YNiRh [P-6m2] | r2SCAN | elastic constant C33 135.7 GPa | elastic constant C44 40.81 GPa | Poisson's ratio (Hill average) 0.341 | longitudinal speed of sound in a polycrystal 4.870 km/s | transverse speed of sound in a polycrystal 2.395 km/s | elastic Debye temperature 304.5 K
MgCdB₄ [Pmmm] | PBEsol | volume 10.1 Å³/atom
Rb2NbSeBrCl4 [I4mm] | PET-MAD-S 1.6 (machine-learned potential) | elastic Debye temperature 150.7 K
YZrBi [I4/mmm] | r2SCAN | energy of formation -0.70 eV/atom